formula	case	theory	remark	isotropic hyperfine parameter a for ²⁷Al [MHz]	²⁷Al anisotropic hyperfine constant b (A∥ = a + 2b) [MHz]
AlN	Si atom occupying an Al lattice site paired with a Zr atom occupying an Al lattice site, charge +1, spin 1/2, about C1 symmetry, nucleus: Al with 4 N at 1.86 to 1.89 Å, 3.14 Å from the atom with the most spin	r2SCAN on HSE06 geometries	the isotropic part lacks core polarization	19.9	1.60